| compound | space group | method | result |
|---|---|---|---|
| ZrTa | R$\bar{3}$m | EAM (force field) | polycrystalline shear modulus in the Voigt-Reuss-Hill approximation 24.94 GPa; isotropic Young's modulus in the Voigt–Reuss–Hill (VRH) scheme 69.60 GPa; C$_{11}$ 169.8 GPa; C$_{12}$ 90.62 GPa; C$_{13}$ 73.53 GPa; C$_{33}$ 182.4 GPa |
| InGa$_3$S$_4$ | P3m1 | HSE06@PBE | calculated lowest direct bandgap 2.056 eV |